DFT results

- AlHfBi in P4/nmm: r2SCAN density 9.947 g/cm³, mean distance to the nearest neighbour 2.906 Å, lattice constant a 4.433 Å, lattice constant c 7.042 Å, mean distance from the Al site to its 9 nearest neighbours 3.018 Å